Simulation summary

extra cobalt atom in amorphous SiOₓ where x = 1.5, Fermi level in the centre of the gap by HSE06 on r2SCAN geometries (remark: not checked against measurements; the glass is a bond-switching model; no lower charge was tried) => equilibrium charge state 0.00 e
amorphous gallium-zinc oxide (5:1 Ga:Zn), Ga atom (bonded to 4 O; 3.28 Å from the defect) at an O vacancy (charge 0; the missing O was bonded to 3 Ga; nearest metals Ga at 1.6 Å, Ga at 1.7 Å, Ga at 2.3 Å, Ga at 3.2 Å and Ga at 3.3 Å) by r2SCAN meta-GGA (remark: such values missed their lab check; a learned potential made the glass; includes a lasting rearrangement of the glass) => NQCC C_Q for Ga-71 -20.1 MHz, electric field gradient asymmetry parameter 0.27
bare Au(111) surface, ordered monolayer of the amine C8H19N (R-NH2 → RNH2*, R = octyl), molecules packed at 3.92 per nm², 2 to a cell by BEEF-vdW on rev-vdW-DF2 geometries (remark: not checked against measurements; without the herringbone reconstruction) => Φ_bare 5.39 eV
wurtzite BeO [P63mc], N at the O position complexed with an O vacancy defect, in the most stable geometry along its diffusion pathway by r2SCAN meta-GGA (remark: a rival form or path lies close; not checked against measurements) => min eig(P_ij), elastic dipole tensor, q = -1, E_F − E_VBM = 0 (positive for expansion) -3.2 eV, median eigenvalue of P_ij for q = -1 and E_F = E_v (positive = lattice expansion) 3.7 eV, highest principal component of the elastic dipole tensor, P_max (charge state -1, Fermi level at the valence band maximum, positive for expansion of the host) 4.4 eV
Pca2₁ Hf0.5Zr0.5O2 with La on 6.25% and Ta on 6.25% of the cation sites, in-plane lattice fixed to the polar phase's (001) plane at +2% biaxial strain, most stable orientation of this phase, one Hf14Zr14La2Ta2O64 special quasirandom structure by r2SCAN+rVV10 => unit-cell volume per cation site 34.95 Å3, mean biaxial stress (tension positive) 5.8 GPa
cubic CaF2, La at the Ca position, μ_tot(q = 0) = 1 μB, μ_tot(q = -1) = 0 μB, q = 0 in a metastable atomic configuration by HSE06 hybrid DFT (remark: such values missed their lab check) => Franck–Condon relaxation energy in charge state 0 after a vertical transition from charge state -1 1.30 eV, mean number of phonons emitted (Huang–Rhys factor) on relaxing in charge state 0 from the charge -1 geometry 33, effective phonon energy ħΩ in charge state 0, along the 0/-1 configuration coordinate 31 meV, Franck–Condon relaxation energy in charge state -1 after a vertical transition from charge state 0 1.24 eV, mean number of phonons emitted (Huang–Rhys factor) on relaxing in charge state -1 from the charge 0 geometry 30, effective phonon energy ħΩ in charge state -1, along the 0/-1 configuration coordinate 32 meV
clean Cu(111) surface, one impact of a neutral 50 eV Ar atom, normal incidence, impact line 0.71 Å from one top Cu atom and 1.90 Å from another top Cu atom, slab at 0 K by r2SCAN meta-GGA (remark: not checked against measurements; one trajectory, not a mean) => net energy change of the relaxed slab plus any departed species at rest, relative to the pristine slab and the free projectile 1.81 eV
SiH2I2(ads) → SiHI2(ads) + H(ads) on Mo3Si(110) (Si termination, O precoverage 17.0 nm⁻²), surface cell area 1.35 nm² by r2SCAN+rVV10//rev-vdW-DF2 (remark: the same calculation in rev-vdW-DF2 missed its lab check on clean surfaces' barriers; the layer has a lower arrangement that the search missed; the barrier may be too high, as the path starts above the reactants' lowest state; the saddle has no imaginary mode on a rigid slab; the surface itself rearranges; counts from the reactant's rearranged layer; the top may be too high, as its layer is in a higher form than the reactant's; the search may have missed a lower arrangement of the layer; may include a further rebuilding of the surface; any barrier to entering the layer is left out; the saddle is mainly another motion than the bond's breaking) => transition-state energy relative to the gas-phase reactant -0.29 eV
amorphous gallium-zinc oxide (1:2 Ga:Zn), Zn atom (bonded to 4 O; 3.02 Å from the defect) at interstitial H (charge +1; as a hydroxyl; nearest metals Ga at 2.4 Å, Zn at 2.4 Å, Zn at 2.5 Å, Zn at 2.9 Å and Zn at 3.0 Å) by r2SCAN meta-GGA (remark: such values missed their lab check; a learned potential made the glass; includes a lasting rearrangement of the glass) => C_Q (e²qQ/h) of ⁶⁷Zn 29.7 MHz, electric field gradient asymmetry parameter 0.45
inward O transport at the tetragonal MoSi2(110) surface terminated by both Mo and Si, O_ads → O_sub for the weakest-bound of 5 adatoms per cell (9.3 atoms nm⁻²), minimum-energy sites, subsurface site taken within the first 2.15 Å, coadsorbates staying on the surface by RPBE + harmonic transition-state theory on rescaled rev-vdW-DF2 geometries and vibrations (remark: not checked against measurements; a whole plane shifted sideways, so it may depend on the slab's size; the highest saddle may be that of a move along the surface; the saddle leads to a state with a displaced host atom; the saddle leads to a state with another adatom moved) => log₁₀ rate constant (s⁻¹) at 200 °C 2.8, log₁₀ rate constant (s⁻¹) at 300 °C 4.7, log₁₀ rate constant (s⁻¹) at 400 °C 6.0
amorphous indium-zinc oxide (5:1 In:Zn), In atom (bonded to 4 O; to 5 O without the defect; 1.88 Å from the defect) at an O vacancy (charge 0; the missing O was bonded to 3 In; nearest metals In at 1.6 Å, In at 1.9 Å, In at 2.1 Å, In at 3.6 Å and In at 3.6 Å) by r2SCAN meta-GGA (remark: such values missed their lab check, which had only other elements; a learned potential made the glass) => QCC C_Q for In-115 278 MHz, electric field gradient asymmetry parameter 0.43
the reaction Ir(EtCp)(cod)* → Ir(EtCp)* + cod* on Ir(111) precovered with 3.7 NH per nm², 1.61 nm² cell, cod: 1,5-cyclooctadiene by optB88-vdW//rev-vdW-DF2 (remark: the same calculation in rev-vdW-DF2 missed its lab check on clean surfaces' barriers; the layer has a lower arrangement that the search missed; the search may have missed a lower arrangement of the layer; only an estimate, as no saddle converged; it binds differently on the clean surface; DFT didn't follow the whole path; the clean surface's value is doubtful) => difference in gas-referenced transition-state energy between the covered and clean surfaces (covered − clean) 0.68 eV